DFT results

| Compound | Symmetry | System | Functional | Calculated smallest direct gap [eV] |
|---|---|---|---|---|
| Al$_{3}$GaSc$_{3}$N$_{7}$ | R3m | - | MS0 | 2.450 |
| C18H4Cl4As4S4 | P-1 | -3% uniaxial strain along [001] | HSE12s+SOC | 1.399 |